When Fe6Ga2C (P4/mmm, no. 123) (biaxially strained by -3.6% in the (100) plane, cell otherwise fixed) is calculated with DFT (LDA), the total magnetic moment per atom is 0.98 μB per atom. We ran DFT-r2SCAN on Sr3Co2O5Br2 (I4/mmm, no. 139) and found that its total magnetic moment per atom is 0.56 μB per atom. In experiments on Ge3N4 (P63/m), a = 8.028, c = 3.077 Å (β). In experiments on Ge3N4 (hexagonal), the density is 5.25 g/cm³ (powder, 298 K). When β-Ge3N4 (P6_3/m, no. 176) (initialized in the P63/m phase) is calculated with DFT-PBEsol, the density ρ is 5.247 g/cm3, the average nearest-neighbor distance ⟨dNN⟩ is 1.837 angstrom, the unit cell dimension a is 8.057 angstrom, the c is 3.084 angstrom and the shortest interatomic distance involving Ge is 1.835 angstrom. We ran DFT-PBE on ZnCdSSe (Pm) (-2% uniaxial strain along [010]) and found that its volume per atom is 24.5 Å^3/atom.